compound	space group	system	functional	remark	result
wurtzite aluminum nitride	-	(N_i–Sc_Al) defect complex, charge +2, spin 1/2, about Cs symmetry, nucleus: Al with 4 N at 1.85 to 1.95 Å, 4.49 Å from the atom with the most spin, mean of 2 alike	r²SCAN on HSE06 geometries	-	²⁷Al quadrupolar coupling constant -6.71 MHz; net unpaired spin inside the atomic Voronoi polyhedron 0.002 electrons
silicon (Si)	Fd-3m, No. 227	Tl substituting for Si at the Lomer dislocation, Burgers vector 1/2⟨110⟩, line along ⟨110⟩, glide plane (001), core structure: 5/7 ring, one defect per 15.4 Å of line	r2SCAN	this method missed its lab check; the crystal between the cell's cores is strongly sheared	binding energy to the dislocation (positive = attractive) at a Fermi level 0.21 eV above the VBM 1.56 eV; binding energy to the dislocation (positive = attractive) at a Fermi level 0.54 eV above the VBM 1.56 eV
a free-standing (010) film of 6 cation layers cut from non-polar orthorhombic (Pbcn) HfO2	-	indexed on a 4.9 × 5.7 × 5.2 Å cell, with 2 H2O taken up on each face per 25 Å² cell	r²SCAN on r²SCAN+rVV10 geometries	not checked against measurements; it may have no barrier to the lower form; sensitive to the arrangement of H; only metastable	absolute difference in E_vac between the top and bottom surfaces 0.03 eV
diamond-cubic germanium	Fd-3m, No. 227	(N_Ge–Ga_Ge) defect complex, at the measured lattice, charge 0, atom: Ga with 1 N at 2.18 Å and 3 Ge at 2.48 to 2.49 Å, part of the defect	r²SCAN ΔSCF	such values missed their lab check, which had only other elements; one k-point can split like atoms by about 0.3 eV	Ga 2p core-level shift with respect to Ga_Ge in the -1 charge state 0.80 eV; Ga 2p initial-state CLS vs. Ga_Ge (q = -1) 0.62 eV; Ga 2p XPS shift due to final-state effects (referenced to gallium substituting for germanium in the -1 charge state) 0.18 eV
S adatom (single, isolated) on monolayer h-BN	-	-	transition-state theory on HSE06//r²SCAN+rVV10 with r²SCAN+rVV10's prefactor	the same calculation in r2SCAN+rVV10 missed its lab check on barriers; assumes that the spin changes freely along the path	per-path rate constant for hopping in the lowest-barrier direction at 25 °C 19000 s⁻¹; per-path rate constant for hopping in the lowest-barrier direction at 100 °C 1.4e+06 s⁻¹; per-path rate constant for hopping in the lowest-barrier direction at 250 °C 2e+08 s⁻¹; per-path rate constant for hopping in the lowest-barrier direction at 400 °C 3e+09 s⁻¹
reaction Mo(CH2CHCH2)Cp(CO)2* → Mo(CH2CHCH)Cp(CO)2* + H* on Mo(110) precovered with 4.6 O per nm²	-	cell cross-section 1.75 nm^2	rev-vdW-DF2	-	C–H distance in the transition state, breaking bond 1.69 Å; magnitude of the TS imaginary frequency with the slab atoms held fixed 876 1/cm; transition-state net Bader charge of the adsorbate -2.88 e; zero-point energy contribution to the forward activation barrier -0.15 eV
clean α-Al2O3(1-102) surface	-	etch step CH3Cl(g) → CH3 (on 1 O) + Cl (on 1 Al) (CH3Cl breaking its C-Cl bond), supercell cross-section 1.22 nm²	HSE06-D3(BJ)//r²SCAN+rVV10	not checked against measurements	binding energy of the reactant to the surface (negative if bound) -0.82 eV; ΔE (separated reactants → product) -1.23 eV
O vacancy (V_O) near the interface in Al-doped HfO2 on SiO2 on Si(001)	-	2.3 Å into the amorphous SiO2 from interface 2, the first interface of SiO2 with HfO2, total charge 0, reaction: Si-Si + H2 → Si-H + H-Si	HISS + transition-state theory with a kT/h prefactor	one path at one site in one model; an end point may not be fully relaxed; not checked against measurements	log10 of the ZPE-corrected reverse rate constant in s⁻¹ at 125 °C -24.3; log10 of the ZPE-corrected reverse rate constant in s⁻¹ at 400 °C -8.9
OC(O)CHCO(ads) on Rh(100)	-	-	r²SCAN+rVV10//rev-vdW-DF2	the same calculation in rev-vdW-DF2 missed its lab check	formation energy (gas-phase references: H2O, CH4, H2) 3.65 eV
a-InGaZnO4 with 6.9 surface OH sites per nm²	-	band of the O-H stretch of weakly hydrogen-bonded OH bonded to Ga and W (one mode per cell) at the reacting site before the step O-H* + O-WF5* → (O)2WF4* + HF (earlier: WF6 binds at O-H and loses F as HF), supercell cross-section 1.2 nm²	r²SCAN+rVV10	such values missed their lab check in r2SCAN+rVV10; one small patch, and a learned potential made the glass; rough for a hydrogen-bonded group	anharmonic wavenumber estimated from a Morse potential 3449 1/cm
adsorbed nickel atom on a freestanding β-Sb monolayer	-	-	r²SCAN+rVV10	such values missed their lab check	(-/0) charge transition level above the VBM 1.70 eV; (-/0) charge transition level below the CBM -0.20 eV; charge-state transition energy E(0/-1) on the absolute vacuum scale -3.37 eV
Al(C2H5)2(CH3O) at Al-terminated ZrAl3(110) (D0₂₃ phase)	-	-	detailed balance with unit sticking on optB88-vdW//rev-vdW-DF2	the same calculation in rev-vdW-DF2 missed its lab check on binding energies; some starts fell apart, so it may be short-lived	log10 k_des (s⁻¹) at 200 °C -2.7; log10 k_des (s⁻¹) at 300 °C 1.0; log10 k_des (s⁻¹) at 400 °C 3.6